Calculated properties

When a defect pair of C incorporated on the O sublattice and N incorporated on the O sublattice (C_O–N_O) in corundum (Al₂O₃) (charge 0, spin 1/2, about C1 symmetry, nucleus: Al with 5 O at 1.84 to 2.01 Å and 1 N at 1.92 Å, 2.81 Å from the atom with the most spin) is calculated with HSE06 hybrid DFT (remark: the isotropic part lacks core polarization), the principal ²⁷Al hyperfine coupling of smallest magnitude is 58.3 MHz, the aluminum-27 A-tensor principal value ranked second by magnitude is 59.1 MHz and the largest-magnitude principal value of the ²⁷Al hyperfine tensor is 70.3 MHz.